* amorphous InGaZnO4 with a surface OH density of 6.9 nm⁻², band of the symmetric Sn-C stretch of CH3 bonded to Sn (one mode per cell) at the reacting site before the step O-SnMe3* + H2O → O-SnMe2(OH)* + CH4 (earlier: SnMe4 binds at O-H and loses Me as CH4), 1.2 nm² cell: r2SCAN+rVV10 (remark: such values missed their lab check in r2SCAN+rVV10; one small patch, and a learned potential made the glass) harmonic frequency 503 cm⁻¹, ν̃_harm with H replaced by ²H 458 cm⁻¹
* GaN, Si_Ga-Cd_Ga, charge 0, C1 symmetry, local vibrational mode: the 10th highest of 10 found about its light atoms, in a phonon gap: r²SCAN (remark: its lab check passed, but had no case like this; the defect has a further local mode, which wasn't calculated) harmonic vibrational frequency 388 cm⁻¹, harmonic LVM frequency ω with ³⁰Si instead of ²⁸Si as the defect Si atom 382 cm⁻¹
* amorphous HfO2 with 6.7 OH per nm², band of the bend of OH bonded to two Hf (the 4th highest in wavenumber of 4 such; one mode per cell) at the reacting site after the step O-H* + MoO2Cl2 → O-MoO2Cl* + HCl, 1.2 nm² cell: PBEsol (remark: such values missed their lab check in r2SCAN+rVV10; one small patch, and a learned potential made the glass; the product may have lower forms) harmonic frequency 644 cm⁻¹
* amorphous SiO2 with a surface OH density of 4.1 nm⁻², band of the symmetric Si-O stretch of O bonded to C and Si (mixed with the symmetric Si-O stretch of O bonded to two Si; motion of the slab's own bonds; one mode per cell) at the reacting site after the step O-H* + Si(nPr)(OMe)3 → O-Si(OMe)3* + C3H8, 1.5 nm² cell: r2SCAN+rVV10 (remark: such values missed their lab check in r2SCAN+rVV10; one small patch, and a learned potential made the glass; the product may have lower forms; less sure, as it couples to atoms that were held) harmonic frequency 637 cm⁻¹, ν̃_harm with H replaced by ²H 622 cm⁻¹
* clean Si(111)-(2×2) adatom surface, band of the bend of SiH bonded to two Cl and Si (the higher in wavenumber of 2 such; one mode per cell) at the reacting site after the step SiH2Cl2(g) → SiHCl2* + H* (at an adatom and the nearest rest atom (bare Si and bare Si)), 1.5 nm² cell: rev-vdW-DF2 (remark: the product may have lower forms) harmonic frequency 740 cm⁻¹
* O/Ru(0001) at θ = 1/4 ML, hcp hollow sites, (2×2), band of the symmetric C-H stretch of CH3 bonded to Ru (one mode per cell) at the reacting site after the step InMe3 → InMe2* + Me*, 1.0 nm² cell: r2SCAN+rVV10 (remark: such values missed their lab check in r2SCAN+rVV10; the product may have lower forms) harmonic frequency 2935 cm⁻¹, anharmonic wavenumber ν̃_anh (Morse approximation) 2802 cm⁻¹, ν̃_harm with H replaced by ²H 2100 cm⁻¹
* hydroxylated α-Al2O3(0001) with a bridging OH density of 15.3 nm⁻², band of the Mo-F stretch of F bonded to Mo (mixed with the Al-O stretch of OH bonded to two Al; one mode per cell) at the reacting site before the step O-H* + (O)2MoF4* → (O)3MoF3* + HF (earlier: MoF6 binds at O-H and loses F as HF, then the grafted group loses F as HF to another O-H), 1.4 nm² cell: PBEsol (remark: such values missed their lab check in r2SCAN+rVV10; less sure, as it couples to atoms that were held) harmonic frequency 567 cm⁻¹
* pristine Mo(110) slab, band of the C-C stretch of CH bonded to two C and Mo (mixed with the C-C stretch of CH bonded to two C and two Mo; bend of CH bonded to two C and two Mo; one mode per cell) at the reacting site after the step RuCp2 → Ru(C5H5)* + C5H5*, 1.1 nm² cell: PBEsol (remark: such values missed their lab check in r2SCAN+rVV10; the product may have lower forms) harmonic frequency 974 cm⁻¹
* NH2/NH-terminated β-Si3N4(0001) (6.0 NH2 nm⁻², 6.0 NH nm⁻²), band of the Si-N stretch of NH2 bonded to Si (one mode per cell) at the reacting site before the step N-MoCl4* + NH3 → N-MoCl3(NH2)* + HCl (earlier: MoCl5 binds at N-H and loses Cl as HCl; one surface proton had also moved), 1.5 nm² cell: rev-vdW-DF2 (remark: such values missed their lab check in r2SCAN+rVV10) harmonic frequency 872 cm⁻¹
* 4H-SiC, P_C-Mg_Si, 4H polytype, charge 0, Cs but nearly C3v symmetry, local vibrational mode: the 4th highest of 4, mostly of atoms other than the defect's Mg, in a phonon gap: r²SCAN (remark: its lab check passed, but had no case like this) harmonic vibrational frequency 695 cm⁻¹, harmonic frequency with ²⁶Mg replacing ²⁴Mg at the defect's Mg site 694 cm⁻¹
* pristine Ir(111) slab, band of the scissor of NH2 bonded to two Ir (2 modes per cell) at the reacting site after the step N2H4 → NH2* + NH2* (N2H4 dissociates at its N-N bond), 1.0 nm² cell: r2SCAN+rVV10 (remark: such values missed their lab check in r2SCAN+rVV10; the product may have lower forms) harmonic vibrational frequency (intensity-weighted average) 1531 cm⁻¹, ν̃_harm with H replaced by ²H 1129 cm⁻¹
* GaP, Si_Ga-Si_Ga, charge +1, C2v symmetry, local vibrational mode: the 2nd highest of 6, shared by the defect's Si and Si: r²SCAN (remark: a nearby empty level may soften the modes too much) harmonic vibrational frequency 450 cm⁻¹, harmonic wavenumber for a supercell of 64 lattice sites with single-k-point sampling 444 cm⁻¹, harmonic frequency with ³⁰Si replacing ²⁸Si at both Si sites of the defect 442 cm⁻¹